Simulation summary

Formula & Functional & Remark & log10(k′/s⁻¹), with k′ the pseudo-first-order rate constant at 100 Pa co-reactant and 200 °C & log10(k′/s⁻¹), with k′ the pseudo-first-order rate constant at 100 Pa co-reactant and 300 °C & log10(k′/s⁻¹), with k′ the pseudo-first-order rate constant at 100 Pa co-reactant and 400 °C \\
\hline
gas-phase reaction PH2(tBu) + H2O → PH2(OH) + isobutane & transition-state theory on ωB97M-V//PBE0-D3(BJ) & not checked against measurements; the barrier from the reactants' complex may be much higher & -30.5 & -24.7 & -20.7 \\
gas-phase reaction Si(nPr)(OMe)3 + H2O → Si(nPr)(OH)(OMe)2 + MeOH & transition-state theory on ωB97M(2)//PBE0-D3(BJ) & not checked against measurements; the barrier from the reactants' complex may be much higher & -10.2 & -8.1 & -6.7 \\